DFT results

Within BEEF-vdW on rescaled rev-vdW-DF2 geometries, an atomic F adlayer on the Si/Ti-terminated Ti5Si3(0001) surface (10.4 F atoms/nm²) (remark: the same calculation in rev-vdW-DF2 missed its lab check on pure metals; metastable, as a structure with one of the layer's atoms under the surface lies lower) is found to have an integral adsorption energy per F atom relative to gaseous HF − ½ H2, negative if exothermic of -1.36 eV.
Within RPBE on rescaled rev-vdW-DF2 geometries, a chemisorbed atomic F layer on the Ru(0001) surface (5.2 F atoms/nm²) (remark: the same calculation in rev-vdW-DF2 missed its lab check on pure metals) is found to have an integral adsorption energy per F atom relative to gaseous HF − ½ H2, negative if exothermic of -0.14 eV.
Within rev-vdW-DF2, F/ZrSi2(021) with Si termination, F present as an atomic layer (axes c < a < b, 4.9 F atoms/nm²) (remark: this method missed its lab check on pure metals) is found to have an integral adsorption energy per F atom relative to gaseous HF − ½ H2, negative if exothermic of -1.33 eV.
Within BEEF-vdW on rescaled rev-vdW-DF2 geometries, a layer of atomic F on the Mo(111) surface (9.7 F atoms/nm²) (remark: the same calculation in rev-vdW-DF2 missed its lab check on pure metals) is found to have an integral adsorption energy per F atom relative to gaseous HF − ½ H2, negative if exothermic of -1.35 eV.
Within rev-vdW-DF2, a layer of atomic F on the Si-terminated NiSi2(111) surface (9.8 F atoms/nm²) (remark: this method missed its lab check on pure metals; metastable, as a structure with another adatom moved lies lower) is found to have an integral adsorption energy per F atom relative to gaseous HF − ½ H2, negative if exothermic of -1.19 eV.